First-principles data

monoclinic HfO2 (space group P2_1/c, no. 14), tantalum–nitrogen complex (Ta_Hf–N_O), O site with Hf coordination number 4 and average bond distance 2.20 Å, supercell moment 1 μB for charge -1, 2 μB for charge -2 / r²SCAN (remark: the pair isn't bound at some charges; one charge would lose its carrier to a band; from an extrapolated curve; such values missed their lab check) / reorganisation energy λ for q = -2, starting at the q = -1 equilibrium geometry: 0.54 eV / Huang-Rhys parameter for charge state -2, from the relaxed geometry of charge state -1: 10
4H-SiC (space group P6_3mc, no. 186), phosphorus–magnesium complex (P_C–Mg_Si), on the quasi-cubic site of C and the quasi-cubic site of Si, net spin 2 μB at charge +1 and 1 μB at charge 0 / HSE (remark: the spin is unsure; such values missed their lab check) / reorganisation energy λ for q = +1, starting at the q = 0 equilibrium geometry: 0.36 eV / Huang-Rhys parameter for charge state +1, from the relaxed geometry of charge state 0: 5.8 / effective phonon energy ħΩ in charge state +1, along the +1/0 configuration coordinate: 53 meV / reorganisation energy λ for q = 0, starting at the q = +1 equilibrium geometry: 0.39 eV / Huang-Rhys parameter for charge state 0, from the relaxed geometry of charge state +1: 6.1 / effective phonon energy ħΩ in charge state 0, along the +1/0 configuration coordinate: 57 meV
α-Al2O3 (space group R-3c, no. 167), technetium-for-aluminum substitution, spin magnetic moments of 3 and 2 μB in charge states +1 and 0, respectively / HISS (remark: such values missed their lab check) / reorganisation energy λ for q = +1, starting at the q = 0 equilibrium geometry: 1.12 eV / Huang-Rhys parameter for charge state +1, from the relaxed geometry of charge state 0: 12 / effective phonon energy ħΩ in charge state +1, along the +1/0 configuration coordinate: 84 meV / reorganisation energy λ for q = 0, starting at the q = +1 equilibrium geometry: 1.12 eV / Huang-Rhys parameter for charge state 0, from the relaxed geometry of charge state +1: 12 / effective phonon energy ħΩ in charge state 0, along the +1/0 configuration coordinate: 83 meV